Relaxed structures from a DFT study of these cases:
- an O vacancy with added H near the interface of amorphous HfO2 on amorphous Al2O3
- an O vacancy near the interface of amorphous HfO2 on amorphous Al2O3

They can include metastable forms and reference structures, such as a clean host or a free molecule. Learned potentials proposed many of the starting structures, and made any amorphous part.

A periodic cell (Al52HHf40O157, charge -1), relaxed in HSE06:
250
Lattice="11 0 0 0 11 0 0 0 23.3476" pbc="T T T"
Al 1.518 1.71 0.014
Al 3.279 7.203 0.046
O 0.763 4.521 0.198
Hf 0.023 6.554 0.248
Hf 1.157 9.552 0.346
Hf 4.77 2.301 0.446
O 2.391 0.218 0.519
O 9.676 3.047 0.597
O 3.744 5.511 0.576
O 7.073 7.227 0.647
Hf 8.181 1.798 0.776
Hf 4.505 10.009 0.986
Hf 8.03 8.922 1.084
O 1.696 7.641 1.19
O 9.984 8.178 1.171
O 4.4 7.859 1.35
O 8.565 10.947 1.463
O 7.471 4.981 1.613
O 1.066 2.001 1.733
Hf 5.374 5.843 1.845
O 6.293 9.811 1.832
O 4.404 1.137 2
O 5.085 3.763 1.958
O 10.161 5.62 2.033
Hf 0.077 3.796 2.202
O 0.799 9.929 2.337
O 7.047 1.747 2.572
O 3.371 9.937 2.631
Hf 2.372 0.75 2.782
O 1.631 4.465 3.099
Hf 2.883 7.991 3.073
Hf 10.641 8.397 3.136
O 8.433 9.041 3.171
Hf 8.438 5.266 3.346
O 3.905 6.284 3.328
Hf 7.393 10.897 3.373
O 6.596 6.461 3.514
O 9.558 3.496 3.582
Hf 5.325 2.642 3.664
O 1.147 7.259 3.73
O 3.521 1.832 4.151
O 9.423 6.979 4.18
O 7.098 3.946 4.344
O 8.992 0.572 4.468
O 1.297 0.867 4.471
O 4.544 4.232 4.618
Hf 2.657 5.147 4.635
Hf 7.483 7.931 4.74
O 6.379 9.746 4.736
O 3.259 8.535 4.941
O 10.753 9.179 4.987
O 6.486 1.537 5.127
Hf 8.412 2.505 5.069
Hf 10.79 0.117 5.492
O 1.942 3.504 5.588
Hf 5.744 5.556 5.645
O 7.776 6.027 5.734
O 5.799 7.583 5.893
O 1.36 6.053 6.042
Hf 4.671 9.276 6.023
O 4.202 0.254 6.09
Hf 2.661 1.625 6.122
O 10.092 5.092 6.126
Hf 10.569 7.186 6.059
O 10.306 2.079 6.186
O 8.589 8.597 6.233
O 3.842 5.877 6.462
O 1.433 0.022 6.836
O 8.136 3.177 6.921
O 4.383 2.803 6.994
Hf 0.666 4.127 7.013
Hf 5.681 1.226 7.188
O 0.942 8.218 7.301
O 9.926 10.625 7.415
O 7.763 0.82 7.478
O 6.313 5.005 7.518
Hf 8.465 5.117 7.478
Hf 7.949 9.832 7.58
Hf 2.57 6.97 7.654
O 5.911 10.12 7.682
O 1.627 2.426 7.848
O 9.635 6.925 7.845
O 3.724 8.703 7.83
Hf 9.455 1.792 8.089
O 10.108 3.802 8.408
O 1.535 5.329 8.385
Hf 0.671 9.943 8.372
Hf 4.931 4.012 8.621
O 3.881 0.789 8.672
O 6.025 2.319 8.922
O 4.167 5.88 9.299
O 0.022 0.808 9.378
O 8.415 9.223 9.361
Hf 4.297 9.93 9.42
O 8.418 5.482 9.525
Hf 2.238 1.661 9.637
O 3.239 3.502 9.683
O 2.145 10.343 9.751
O 2.271 7.314 9.868
Hf 9.465 7.325 9.857
O 0.026 8.679 9.917
O 8.91 2.18 9.989
O 5.804 8.47 9.987
Hf 2.238 5.232 10.262
O 5.865 10.942 10.424
Hf 9.665 4.048 10.505
O 0.852 3.787 10.57
O 5.703 3.974 10.727
Hf 4.564 7.142 10.845
Hf 5.613 1.883 10.896
O 10.568 6.043 10.995
Hf 7.268 9.601 11.054
O 3.653 8.949 11.223
Hf 10.212 0.849 11.314
O 3.735 1.496 11.282
Hf 1.539 8.891 11.36
O 8.432 7.877 11.496
O 1.312 1.449 11.598
O 8.257 0.273 11.742
Al 6.658 4.799 11.896
O 6.208 6.517 11.929
O 8.364 4.454 11.996
O 3.199 5.977 11.953
O 10.21 2.704 12.098
O 0.006 10.108 12.104
Al 0.905 3.182 12.248
O 6.451 2.011 12.721
Al 2.752 1.213 12.77
Al 10.746 6.251 12.765
O 1.107 7.436 12.806
Al 7.514 7.335 12.96
O 6.861 9.101 12.967
O 0.64 4.766 13.126
O 2.131 10.463 13.231
Al 8.099 1.29 13.331
O 2.244 2.907 13.394
O 9.826 0.723 13.645
O 6.626 4.572 13.646
O 9.076 6.317 13.579
Al 2.729 6.608 13.593
O 4.227 0.661 13.729
Al 0.334 10.65 13.886
Al 8.382 4.534 13.992
O 3.481 8.206 13.999
Al 5.626 1.537 14.273
O 8.625 2.789 14.256
O 4.364 5.915 14.284
Al 3.565 10.011 14.302
O 7.022 0.43 14.543
Al 1.505 4.084 14.727
O 6.756 7.331 14.675
Al 6.819 9.65 14.665
Al 5.383 4.637 14.833
O 0.834 1.178 14.9
Al 10.198 2.098 14.909
Al 4.875 7.527 14.98
O 2.004 5.818 15.057
O 5.155 9.456 15.249
O 10.801 9.595 15.205
O 5.215 2.917 15.342
O 10.805 3.787 15.366
O 8.204 9.117 15.636
O 3.002 10.774 15.815
O 8.405 5.169 15.877
Al 8.171 7.215 15.893
O 2.387 3.15 16.015
H 6.141 5.398 15.964
Al 2.132 1.321 16.081
O 9.583 1.159 16.279
O 9.942 7.053 16.276
Al 9.278 10.371 16.349
Al 10.214 5.145 16.524
Al 0.032 8.425 16.519
O 4.256 7.249 16.64
Al 2.375 6.272 16.791
Al 4.25 10.426 17.076
O 5.214 0.866 17.204
Al 5.452 2.578 17.207
O 7.241 2.883 17.194
O 1.619 7.929 17.17
Al 7.142 4.755 17.278
O 0.811 5.501 17.294
O 7.204 7.074 17.444
Al 8.41 1.634 17.475
O 10.328 9.698 17.629
O 7.932 10.943 17.57
O 2.362 1.516 17.794
Al 2.548 3.361 17.805
Al 5.497 7.608 17.84
O 3.234 5.133 17.88
O 5.43 9.365 17.98
O 9.855 4.353 18.086
O 2.89 10.12 18.28
Al 4.92 4.874 18.538
O 4.224 3.038 18.609
Al 2.058 8.685 18.708
Al 6.815 10.224 18.681
O 1.3 3.554 19.04
Al 0.297 4.992 18.96
O 7.726 5.116 18.993
O 9.027 2.009 19.051
O 5.249 6.593 19.236
Al 10.629 10.399 19.233
Al 2.551 0.552 19.348
Al 7.94 6.918 19.259
Al 8.878 3.812 19.511
O 7.502 8.8 19.464
O 0.717 0.703 19.62
O 9.63 7.008 19.557
O 0.632 9.023 19.703
O 1.056 6.252 19.985
O 2.994 7.933 19.97
O 6.628 0.419 20.059
Al 0.874 2.391 20.316
O 5.312 4.432 20.346
O 9.319 10.731 20.335
Al 3.87 3.177 20.45
Al 8.192 1.286 20.475
O 2.623 1.953 20.489
Al 10.947 7.572 20.46
O 10.351 3.958 20.605
O 3.726 10.656 20.58
O 7.805 3.055 20.795
Al 2.643 6.326 20.803
Al 5.657 6.096 21.024
O 7.218 6.944 21.018
O 2.947 4.561 21.174
Al 7.175 8.681 21.186
Al 3.927 8.906 21.159
Al 5.243 0.309 21.26
O 5.036 2.244 21.46
O 5.614 9.373 21.536
Al 6.37 3.507 21.61
O 4.273 6.995 21.749
O 0.496 2.366 22.082
Al 9.439 10.579 22.075
O 0.007 8.027 22.175
O 8.443 1.013 22.261
Al 10.379 3.816 22.433
O 8.289 9.28 22.426
O 6.347 5.096 22.457
O 1.918 6.377 22.462
O 9.427 5.478 22.734
O 3.094 9 22.807
Al 2.517 4.63 22.946
O 10.942 10.785 22.852
O 5.206 0.393 23.048
O 6.668 2.744 23.275
O 2.914 2.895 23.297
Al 7.759 5.704 23.339

A periodic cell (Al52HHf40O157, charge -1), relaxed in HSE06:
250
Lattice="11 0 0 0 11 0 0 0 23.3476" pbc="T T T"
Al 7.793 5.757 0.016
Al 3.308 7.184 0.026
O 0.764 4.537 0.163
Hf 0.046 6.575 0.27
Hf 1.195 9.528 0.336
O 2.418 0.196 0.523
Hf 4.704 2.315 0.456
O 9.685 3.086 0.516
O 3.766 5.474 0.525
O 7.125 7.273 0.653
Hf 8.178 1.851 0.809
Hf 4.511 10.01 0.976
Hf 8.053 8.972 1.084
O 1.745 7.634 1.163
O 10.027 8.231 1.16
O 4.42 7.842 1.334
O 8.595 10.996 1.473
O 7.471 4.99 1.605
O 1.008 1.968 1.687
O 6.307 9.852 1.81
Hf 5.349 5.834 1.87
O 4.396 1.154 2.01
O 5.058 3.768 1.967
O 10.176 5.639 2.012
Hf 0.075 3.792 2.167
O 0.844 9.904 2.328
O 7.041 1.766 2.589
O 3.399 9.938 2.631
Hf 2.352 0.744 2.763
O 1.625 4.448 3.072
Hf 2.877 8.002 3.076
Hf 10.629 8.414 3.156
O 8.423 9.056 3.169
Hf 8.428 5.271 3.348
O 3.878 6.278 3.312
Hf 7.369 10.914 3.397
O 9.539 3.49 3.533
O 6.581 6.462 3.508
Hf 5.298 2.632 3.673
O 1.135 7.258 3.692
O 3.486 1.84 4.139
O 9.405 6.981 4.168
O 7.09 3.96 4.341
O 1.269 0.857 4.446
O 8.976 0.579 4.466
O 4.526 4.237 4.612
Hf 2.626 5.138 4.636
Hf 7.457 7.937 4.74
O 6.366 9.745 4.747
O 3.228 8.524 4.949
O 10.736 9.189 4.99
O 6.476 1.529 5.106
Hf 8.39 2.512 5.059
Hf 10.771 0.133 5.493
O 1.913 3.494 5.567
Hf 5.718 5.557 5.653
O 7.749 6.038 5.741
O 5.77 7.584 5.884
O 4.194 0.242 6.038
O 1.313 6.041 6.028
Hf 2.654 1.618 6.125
O 10.043 5.074 6.109
Hf 10.511 7.168 6.072
Hf 4.627 9.264 6.06
O 10.282 2.092 6.182
O 8.572 8.586 6.235
O 3.807 5.879 6.447
O 1.403 0.018 6.824
O 8.093 3.162 6.916
O 4.358 2.797 6.974
Hf 0.625 4.1 6.995
Hf 5.63 1.206 7.215
O 0.897 8.199 7.29
O 9.885 10.628 7.412
O 7.711 0.812 7.496
O 6.279 4.994 7.517
Hf 8.429 5.101 7.486
Hf 7.911 9.824 7.583
Hf 2.524 6.953 7.659
O 5.872 10.102 7.695
O 1.607 2.429 7.823
O 9.598 6.9 7.853
O 3.684 8.688 7.861
Hf 9.404 1.791 8.09
Hf 0.633 9.921 8.349
O 10.064 3.8 8.409
O 1.543 5.266 8.36
O 3.797 0.735 8.561
Hf 4.889 4.014 8.629
O 5.911 2.278 8.958
O 0.011 0.807 9.35
O 4.108 5.885 9.297
O 8.335 9.198 9.361
O 8.374 5.471 9.529
Hf 4.273 9.954 9.473
Hf 2.192 1.611 9.603
O 3.217 3.465 9.736
O 2.094 10.302 9.738
O 2.12 7.271 9.837
Hf 9.388 7.314 9.871
O 10.934 8.699 9.898
O 8.872 2.162 9.979
O 5.756 8.479 10.015
Hf 2.186 5.21 10.265
Hf 9.586 4.029 10.525
O 5.845 10.989 10.464
O 0.771 3.806 10.585
O 5.765 4.042 10.627
Hf 4.565 7.11 10.856
Hf 5.504 1.974 10.967
O 10.498 6.061 11.024
Hf 7.228 9.623 11.09
O 3.644 1.301 11.152
O 3.581 8.888 11.21
Hf 10.243 0.794 11.291
Hf 1.483 8.817 11.303
O 8.354 7.864 11.504
O 1.284 1.446 11.577
O 8.373 0.141 11.775
O 3.147 6.001 11.943
Al 6.575 4.738 11.991
O 6.149 6.483 11.988
O 10.139 2.661 12.082
O 8.31 4.473 12.053
O 0.055 10.089 12.127
Al 0.833 3.149 12.245
O 6.707 1.974 12.555
Al 2.784 1.183 12.724
Al 10.709 6.254 12.785
O 1.088 7.427 12.837
Al 7.47 7.313 12.98
O 6.803 9.069 13.012
O 0.6 4.754 13.131
Al 8.198 1.288 13.329
O 2.144 10.505 13.33
O 2.116 2.824 13.433
O 4.363 0.519 13.504
O 9.05 6.353 13.616
Al 2.695 6.613 13.602
O 9.896 0.735 13.692
O 6.58 4.599 13.79
Al 0.38 10.663 13.927
Al 5.625 1.618 14.029
Al 8.325 4.52 14.01
O 3.567 8.166 14.021
Al 4.897 4.102 14.125
O 8.669 2.799 14.304
O 4.287 5.765 14.309
Al 3.646 10.015 14.274
O 7.025 0.481 14.495
Al 1.48 4.094 14.701
O 6.733 7.253 14.725
Al 6.799 9.728 14.668
O 0.838 1.165 15.041
Al 10.234 2.102 14.962
Al 4.904 7.33 14.958
O 1.921 5.852 15.084
O 10.802 9.604 15.225
O 10.824 3.804 15.41
O 5.175 9.505 15.352
O 5.271 2.69 15.468
O 8.185 9.15 15.636
O 8.396 5.19 15.838
Al 8.202 7.249 15.847
O 3.205 10.944 15.764
Al 2.235 1.4 16.047
O 2.411 3.245 16.011
O 9.974 7.059 16.235
O 9.595 1.2 16.337
Al 9.282 10.396 16.376
Al 10.254 5.193 16.464
Al 0.049 8.438 16.517
O 4.35 7.147 16.632
Al 2.321 6.247 16.812
Al 4.374 10.318 16.99
Al 5.535 2.331 17.192
H 5.915 4.954 17.204
O 1.639 7.916 17.158
O 7.236 2.931 17.42
Al 7.654 4.753 17.425
O 0.755 5.501 17.374
O 7.348 7.055 17.468
O 5.406 0.651 17.605
Al 8.483 1.68 17.572
O 10.338 9.687 17.643
O 7.994 10.996 17.628
O 2.571 1.584 17.756
Al 2.579 3.414 17.795
Al 5.612 7.567 17.777
O 9.597 4.446 17.995
O 3.216 5.182 17.967
O 5.464 9.264 17.99
O 2.946 10.087 18.166
O 4.462 3.181 18.425
Al 4.918 4.978 18.563
Al 6.712 10.358 18.626
Al 2.117 8.677 18.684
O 1.196 3.535 18.962
Al 0.196 5.027 19.039
O 9.125 2.076 19.14
Al 2.708 0.52 19.232
O 7.643 5.167 19.177
O 5.335 6.604 19.203
Al 10.696 10.392 19.229
Al 7.98 7.041 19.303
O 7.536 8.92 19.449
O 0.87 0.653 19.525
Al 8.831 3.861 19.629
O 9.684 7.022 19.56
O 0.699 9.022 19.689
O 3.056 7.933 19.946
O 1.092 6.278 19.981
O 6.699 0.441 20.137
Al 1.021 2.304 20.211
O 2.769 1.99 20.303
O 5.339 4.468 20.326
Al 3.972 3.225 20.43
O 9.463 10.796 20.397
Al 8.264 1.286 20.532
Al 0.003 7.602 20.479
O 3.793 10.653 20.518
O 10.291 4.242 20.566
Al 2.678 6.332 20.785
O 7.842 3.05 20.88
Al 5.745 6.14 21.015
O 7.252 7.071 21.029
O 2.965 4.553 21.127
Al 3.98 8.904 21.146
Al 7.231 8.815 21.173
Al 5.276 0.331 21.275
O 5.074 2.275 21.447
O 5.643 9.412 21.586
Al 6.4 3.518 21.666
O 4.319 6.993 21.723
O 0.504 2.434 21.919
Al 9.546 10.651 22.143
O 0.085 8.125 22.193
O 8.49 1.038 22.311
Al 10.395 3.891 22.371
O 6.432 5.135 22.414
O 1.94 6.372 22.435
O 8.371 9.35 22.431
O 9.452 5.56 22.736
O 3.119 8.993 22.781
Al 2.511 4.596 22.908
O 0.078 10.979 22.891
O 5.162 0.428 23.047
O 2.841 2.837 23.239
Al 1.363 1.59 23.299
O 6.63 2.754 23.312

A periodic cell (Al52Hf40O157), relaxed in r2SCAN:
249
Lattice="11 0 0 0 11 0 0 0 23.3476" pbc="T T T"
Al 7.753 5.724 -0.001
Al 3.298 7.257 0.053
O 0.774 4.556 0.17
Hf 10.992 6.589 0.256
Hf 1.163 9.507 0.339
O 2.309 0.228 0.457
Hf 4.845 2.303 0.458
O 9.738 3.032 0.514
O 3.719 5.585 0.607
O 7.021 7.228 0.659
Hf 8.206 1.815 0.788
Hf 4.496 10.039 1.015
Hf 7.986 8.934 1.099
O 1.675 7.681 1.226
O 9.937 8.183 1.168
O 4.393 7.904 1.379
O 8.562 10.95 1.447
O 1.03 2.022 1.643
O 7.498 4.984 1.612
Hf 5.368 5.877 1.867
O 6.269 9.825 1.881
O 4.343 1.142 1.982
O 5.079 3.792 1.959
O 10.186 5.649 2.02
Hf 0.084 3.823 2.176
O 0.737 9.962 2.298
O 6.995 1.745 2.531
O 3.302 9.963 2.629
Hf 2.339 0.789 2.742
O 1.66 4.449 3.066
Hf 2.874 8.008 3.108
Hf 10.625 8.411 3.134
O 8.418 9.059 3.181
Hf 8.434 5.275 3.359
O 3.907 6.306 3.354
Hf 7.368 10.921 3.404
O 9.558 3.49 3.541
O 6.593 6.473 3.512
Hf 5.311 2.657 3.665
O 1.134 7.262 3.746
O 3.501 1.852 4.133
O 9.415 6.985 4.171
O 7.098 3.953 4.339
O 1.27 0.897 4.437
O 8.993 0.591 4.451
O 4.534 4.24 4.622
Hf 2.642 5.15 4.638
Hf 7.474 7.943 4.749
O 6.376 9.762 4.772
O 3.231 8.558 4.969
O 10.743 9.193 4.98
O 6.49 1.531 5.094
Hf 8.42 2.521 5.07
Hf 10.785 0.131 5.484
O 1.923 3.507 5.571
Hf 5.733 5.563 5.655
O 7.767 6.033 5.732
O 5.776 7.587 5.889
O 1.35 6.046 6.048
Hf 4.657 9.283 6.05
O 4.201 0.266 6.07
Hf 2.653 1.629 6.105
O 10.073 5.073 6.096
Hf 10.567 7.18 6.051
O 10.302 2.098 6.188
O 8.591 8.588 6.243
O 3.83 5.864 6.481
O 1.436 0.02 6.813
O 8.105 3.179 6.918
O 4.373 2.816 6.981
Hf 0.646 4.121 7.012
Hf 5.671 1.236 7.181
O 0.942 8.216 7.292
O 9.92 10.629 7.409
O 7.75 0.822 7.459
O 6.303 5.025 7.529
Hf 8.453 5.116 7.48
Hf 7.941 9.832 7.582
Hf 2.562 6.955 7.675
O 5.898 10.121 7.699
O 1.623 2.424 7.83
O 9.647 6.904 7.839
O 3.715 8.695 7.852
Hf 9.438 1.791 8.091
O 10.086 3.801 8.413
O 1.51 5.323 8.398
Hf 0.671 9.937 8.357
Hf 4.904 4.036 8.616
O 3.892 0.791 8.658
O 6.029 2.352 8.904
O 4.138 5.901 9.29
O 0.015 0.82 9.363
O 8.416 9.224 9.362
Hf 4.303 9.928 9.428
O 8.4 5.48 9.528
Hf 2.228 1.66 9.617
O 3.21 3.512 9.669
O 2.145 10.343 9.739
O 2.227 7.301 9.907
Hf 9.462 7.315 9.853
O 0.012 8.681 9.901
O 8.861 2.172 9.984
O 5.815 8.446 10.005
Hf 2.198 5.222 10.288
O 5.885 10.937 10.418
Hf 9.604 4.038 10.519
O 0.817 3.761 10.556
Hf 5.617 1.887 10.849
O 5.647 3.982 10.762
Hf 4.57 7.122 10.861
O 10.56 6.028 10.998
Hf 7.275 9.585 11.063
O 3.733 1.499 11.238
O 3.655 8.939 11.221
Hf 10.222 0.819 11.293
Hf 1.539 8.867 11.347
O 8.411 7.847 11.487
O 1.306 1.425 11.588
O 8.284 0.241 11.757
O 8.281 4.427 12.033
Al 6.546 4.731 12.039
O 3.228 5.933 11.982
O 6.171 6.476 12.005
O 10.184 2.68 12.096
O 0.005 10.09 12.097
Al 0.893 3.156 12.235
Al 2.763 1.185 12.726
O 6.512 2.047 12.654
Al 10.763 6.247 12.767
O 1.133 7.424 12.809
Al 7.513 7.301 12.964
O 6.856 9.065 12.986
O 0.655 4.749 13.109
O 2.141 10.437 13.226
Al 8.158 1.303 13.314
O 2.255 2.878 13.374
O 4.288 0.583 13.598
O 9.09 6.309 13.568
Al 2.765 6.571 13.608
O 9.862 0.717 13.662
O 6.603 4.542 13.821
Al 0.356 10.642 13.878
Al 8.389 4.517 13.986
O 3.555 8.164 13.966
Al 5.655 1.503 14.128
O 8.658 2.781 14.279
Al 3.603 9.986 14.252
O 4.41 5.822 14.427
O 7.042 0.435 14.501
Al 1.535 4.08 14.708
O 6.766 7.268 14.712
Al 6.836 9.668 14.659
O 0.881 1.17 14.911
Al 10.246 2.099 14.915
Al 4.905 7.483 14.985
Al 5.427 4.576 15.134
O 1.995 5.825 15.06
O 10.819 9.593 15.196
O 5.244 2.72 15.345
O 5.181 9.439 15.283
O 10.841 3.793 15.369
O 8.218 9.137 15.63
O 8.434 5.171 15.827
O 3.111 10.82 15.768
Al 8.201 7.261 15.883
O 2.426 3.181 15.999
Al 2.207 1.346 16.055
O 9.652 1.178 16.299
O 9.962 7.064 16.253
Al 9.315 10.384 16.353
Al 10.259 5.173 16.493
Al 0.061 8.429 16.506
O 4.226 7.245 16.635
Al 2.382 6.276 16.802
Al 4.292 10.279 17.03
Al 5.56 2.281 17.088
Al 7.301 4.742 17.193
O 1.64 7.939 17.154
O 7.255 2.858 17.263
O 0.808 5.535 17.31
O 5.416 0.595 17.412
O 7.248 7.077 17.43
Al 8.502 1.648 17.512
O 10.37 9.7 17.626
O 8.008 10.961 17.583
O 2.567 1.529 17.759
Al 2.671 3.361 17.796
Al 5.508 7.529 17.806
O 3.216 5.172 17.968
O 5.41 9.24 18.007
O 9.774 4.441 18.057
O 4.525 3.149 18.183
O 2.913 10.099 18.232
Al 4.854 4.844 18.621
Al 6.726 10.306 18.583
Al 2.062 8.687 18.697
O 1.261 3.526 18.915
Al 0.281 5 18.969
O 7.569 5.072 18.968
O 9.124 2.041 19.08
O 5.292 6.504 19.2
Al 7.892 6.969 19.239
Al 10.682 10.42 19.221
Al 2.687 0.552 19.291
O 7.498 8.869 19.421
Al 8.864 3.855 19.509
O 0.838 0.688 19.565
O 9.57 7.026 19.589
O 0.651 9.034 19.71
O 1.011 6.326 19.965
O 3.03 7.96 19.951
O 6.687 0.422 20.061
Al 0.968 2.37 20.208
O 2.739 2.043 20.327
O 5.154 4.387 20.426
O 9.418 10.765 20.376
Al 8.24 1.287 20.475
Al 10.897 7.624 20.466
O 10.341 4.122 20.557
O 3.77 10.687 20.565
O 7.845 3.069 20.792
Al 2.579 6.408 20.796
Al 5.642 6.097 21.038
O 7.179 6.984 20.983
Al 3.747 3.211 21.066
O 2.76 4.675 21.146
Al 7.188 8.73 21.139
Al 3.948 8.935 21.15
Al 5.312 0.306 21.27
O 5.153 2.178 21.471
O 5.628 9.39 21.54
Al 6.406 3.493 21.603
O 4.271 7.013 21.749
O 0.531 2.409 21.964
Al 9.436 10.581 22.113
O 0.002 8.168 22.196
O 8.434 1.016 22.272
Al 10.411 3.877 22.363
O 6.38 5.098 22.415
O 8.29 9.279 22.431
O 1.889 6.495 22.479
O 9.427 5.532 22.727
O 3.103 9.028 22.807
O 3.233 3.082 22.948
Al 2.499 4.732 22.959
O 10.921 10.946 22.95
O 5.257 0.376 23.077
Al 1.002 1.38 23.321
O 6.722 2.79 23.29
